Simulation summary

With r²SCAN+U, we obtain for Co3Al2Si3O12 in Ia-3d a ρ of 4.48 g/cm³ and a formation energy ΔEcp relative to the most competing phases of 13 meV/atom.

With DFT-r2SCAN, we obtain for the cesium platinum gallium sulfide Cs6PtGa4S10 in P-1 a ρ of 3.95 g/cm³, a formation energy ΔEcp relative to the most competing phases of 8 meV/atom and a cohesion energy of 3.62 eV atom⁻¹.